Simulation summary

formula; symmetry; system; functional; optical absorption threshold at 10 per micron [eV]; power reflection coefficient at 589 nm [%]; n at 589 nm; imaginary part of the refractive index at 589 nm; n at 193 nm; imaginary part of the refractive index at 193 nm; measured
rhombohedral lead zirconate; R3c, rhombohedral; -; r²SCAN; 4.253; 17.87; 2.465; 0.000; 2.564; 1.953; PbZrO3 (Pbam): refractive index 2.18 (at 589 nm, middle principal value)
Zn2BiSbO6; R-3, rhombohedral; -; r²SCAN; 3.532; 14.87; 2.255; 0.000; 2.087; 1.177; -
selenium dioxide; Pmc21, orthorhombic; +2% biaxial (010) strain at constant perpendicular cell length; DSH; 6.938; 9.420; 1.886; 0.000; 2.424; 0.000; unstrained SeO2 (P42/mbc): refractive index 1.76 (at 589 nm)
PbTiAs2O8; C2/m, monoclinic; -; SCAN; 3.516; 13.55; 2.165; 0.000; 2.035; 1.257; -